Computed values

Task: estimate the PBEsol result for a neutral O vacancy (site 2 of 4) in Hf2TiVO8 (Cmm2) (24-atom cell).
Answer: cell spin magnetic moment 4 Bohr magnetons

Task: estimate the r²SCAN+D3(BJ) result for Pb substituting for Al in InAlN2 (R3m) (1 in 7) (remark: doubtful).
Answer: cell spin magnetic moment 0.926 Bohr magnetons

Task: estimate the PBE result for V_N^{0} in ordered Ga0.5Sc0.5N (P-4m2) (32-site supercell) (remark: doubtful: the moment doesn't fit the electron count, so bands are partly filled on this k-mesh).
Answer: cell spin magnetic moment 0.778 Bohr magnetons and maximum local spin moment 0.041 Bohr magnetons

Task: estimate the r2SCAN result for Al_Hf in hafnium disulfide (I-42d) (doped with 10% aluminum).
Answer: cell spin magnetic moment 0.999 Bohr magnetons and maximum local spin moment 0.120 Bohr magnetons

Task: estimate the r2SCAN result for Ag_Sn in SnGe2O6 (C2) (on 1 of 4 sublattice sites).
Answer: cell spin magnetic moment 1 Bohr magnetons and maximum local spin moment 0.320 Bohr magnetons

Task: estimate the PBE result for V_Ga^{0} in zinc blende gallium phosphide (32-site supercell) (remark: doubtful: the moment doesn't fit the electron count, so bands are partly filled on this k-mesh).
Answer: cell spin magnetic moment 1.888 Bohr magnetons and maximum local spin moment 0.342 Bohr magnetons

Task: estimate the PBEsol result for a neutral As vacancy in cristobalite-type BAsO4 (I-4) (30-atom cell).
Answer: cell spin magnetic moment 0.999 Bohr magnetons and maximum local spin moment 0.191 Bohr magnetons

Task: estimate the r2SCAN result for Bi_Se^{0} in a sheet of BiSbSeTe2 (20-site supercell).
Answer: cell spin magnetic moment 0.997 Bohr magnetons and maximum local spin moment 0.248 Bohr magnetons

Q: What does LDA give for Ba_K in KMgP (P4/nmm) (on 1 of 8 sublattice sites) (remark: doubtful)?
A: The cell spin magnetic moment is 0.004 Bohr magnetons and the maximum local spin moment is 0.001 Bohr magnetons.

Q: What does PBE+D3(BJ) give for Sn substituting for Sb (site 3 of 3) in BiSb3Se2Te4 (Cm) (1 in 9) (remark: doubtful)?
A: The cell spin magnetic moment is 0.485 Bohr magnetons and the maximum local spin moment is 0.049 Bohr magnetons.

Task: estimate the PBEsol result for Fe_Pd in Sr2PdO3 (Immm) (on 1 of 5 sublattice sites) (remark: doubtful: the moment doesn't fit the electron count, so bands are partly filled on this k-mesh).
Answer: cell spin magnetic moment 3.778 Bohr magnetons and maximum local spin moment 2.490 Bohr magnetons

Task: estimate the LDA result for Sn substituting for In in InAl3O6 (R3) (1 in 4) (remark: doubtful).
Answer: cell spin magnetic moment 0.499 Bohr magnetons and maximum local spin moment 0.167 Bohr magnetons

Task: estimate the PBE result for V_Ga^{0} in InGaMgO4 (R3m) (28-site supercell).
Answer: cell spin magnetic moment 3.001 Bohr magnetons and maximum local spin moment 0.547 Bohr magnetons

Q: What does PBE+D3(BJ) give for V_Ga^{0} (site 2 of 3) in ordered In0.25Ga0.75Te (P3m1) (32-site supercell) (remark: doubtful)?
A: The cell spin magnetic moment is 0.189 Bohr magnetons and the maximum local spin moment is 0.018 Bohr magnetons.

Task: estimate the r²SCAN+rVV10 result for Pb_In in InAlO3 (R32) (on 1 of 8 sublattice sites).
Answer: cell spin magnetic moment 0.955 Bohr magnetons and maximum local spin moment 0.222 Bohr magnetons

Task: estimate the PBEsol result for Li substituting for Ge in Co3GeSnS2 (R-3m) (1 in 4).
Answer: cell spin magnetic moment 0.000 Bohr magnetons and maximum local spin moment 0.000 Bohr magnetons

Task: estimate the LDA result for Se_Cl in rock salt potassium chloride (on 1 of 16 sublattice sites).
Answer: cell spin magnetic moment 1 Bohr magnetons and maximum local spin moment 0.851 Bohr magnetons

Q: What does PBEsol give for V_Sn^{0} (site 1 of 2) in tin carbide (P63mc) (32-site supercell) (remark: doubtful)?
A: The cell spin magnetic moment is 0.333 Bohr magnetons and the maximum local spin moment is 0.061 Bohr magnetons.

Task: estimate the PBE result for Pb_Al in ordered AlAs0.75P0.25 (P-43m) (on 1 of 16 sublattice sites).
Answer: cell spin magnetic moment 0.924 Bohr magnetons and maximum local spin moment 0.099 Bohr magnetons

Task: estimate the vdW-DF-C09 result for a neutral C vacancy (site 1 of 2) in graphite (C) (P63/mmc) (48-atom cell) (remark: doubtful).
Answer: cell spin magnetic moment 0.499 Bohr magnetons and maximum local spin moment 0.114 Bohr magnetons

Task: estimate the optB88-vdW result for V_As^{0} in Ca2Mg4AsN3 (Cm) (50-site supercell) (remark: doubtful).
Answer: cell spin magnetic moment 0.000 Bohr magnetons and maximum local spin moment 0.000 Bohr magnetons

Q: What does r2SCAN give for V_Ga^{0} in InGaS3 (R3c) (30-site supercell) (remark: doubtful)?
A: The cell spin magnetic moment is 3 Bohr magnetons and the maximum local spin moment is 0.375 Bohr magnetons.

Task: estimate the LDA result for Sb substituting for C in α-cristobalite-like CO2 (P41212) (25% Sb).
Answer: cell spin magnetic moment 0.989 Bohr magnetons and maximum local spin moment 0.398 Bohr magnetons

Task: estimate the rev-vdW-DF2 result for Mo_Te^{0} (next to 3 W) in ordered W0.5Mo0.5SeTe (P3m1) (24-site supercell).
Answer: cell spin magnetic moment 2.001 Bohr magnetons and maximum local spin moment 1.164 Bohr magnetons